First-principles data

Mn + Ru system (two neutral atoms in free space), lowest-lying state found, central collision (b = 0), energy in the centre-of-mass frame | scalar-relativistic LDA (remark: not checked against measurements) | distance of closest approach at 1000 eV 0.596 Å | distance of closest approach at 3000 eV 0.4166 Å
In + Os system (two neutral atoms in free space), lowest-lying state found, central collision (b = 0), energy in the centre-of-mass frame | scalar-relativistic r2SCAN (remark: not checked against measurements) | distance of closest approach at 300 eV 0.988 Å | distance of closest approach at 1000 eV 0.744 Å | distance of closest approach at 3000 eV 0.548 Å
an isolated pair of neutral In and Ba atoms, lowest electronic state found, head-on collision, by centre-of-mass energy | scalar-relativistic MP2 (remark: not checked against measurements) | distance of closest approach at 1 eV 2.528 Å | distance of closest approach at 3 eV 2.291 Å | distance of closest approach at 10 eV 1.946 Å | distance of closest approach at 30 eV 1.620 Å | distance of closest approach at 100 eV 1.277 Å | distance of closest approach at 300 eV 1.006 Å
Cr + Pt system (two neutral atoms in free space), lowest-lying state found, central collision (b = 0), energy in the centre-of-mass frame | scalar-relativistic LDA (remark: not checked against measurements) | distance of closest approach at 300 eV 0.855 Å | distance of closest approach at 1000 eV 0.642 Å | distance of closest approach at 3000 eV 0.4626 Å
Kr + Au system (two neutral atoms in free space), lowest-lying state found, central collision (b = 0), energy in the centre-of-mass frame | scalar-relativistic r2SCAN (remark: not checked against measurements) | distance of closest approach at 1000 eV 0.707 Å | distance of closest approach at 3000 eV 0.517 Å
an isolated pair of neutral Ba and W atoms, lowest electronic state found, head-on collision, by centre-of-mass energy | scalar-relativistic CCSD(T) (remark: not checked against measurements; lacks spin-orbit coupling, which matters here) | distance of closest approach at 10 eV 1.783 Å | distance of closest approach at 30 eV 1.555 Å | distance of closest approach at 100 eV 1.273 Å
I + Os system (two neutral atoms in free space), lowest-lying state found, central collision (b = 0), energy in the centre-of-mass frame | scalar-relativistic LDA (remark: not checked against measurements) | distance of closest approach at 300 eV 1.011 Å | distance of closest approach at 1000 eV 0.758 Å | distance of closest approach at 3000 eV 0.559 Å
an isolated pair of neutral Li and Rh atoms, lowest electronic state found, head-on collision, by centre-of-mass energy | scalar-relativistic PBE0 (remark: not checked against measurements) | distance of closest approach at 1 eV 1.544 Å | distance of closest approach at 3 eV 1.380 Å | distance of closest approach at 10 eV 1.143 Å | distance of closest approach at 30 eV 0.932 Å | distance of closest approach at 100 eV 0.697 Å | distance of closest approach at 300 eV 0.4974 Å